* cubic potassium metaaluminate: r2SCAN meta-GGA B0 100 GPa
* As4HgSn2Zn (I-4, #82): r²SCAN+rVV10 B0 61 GPa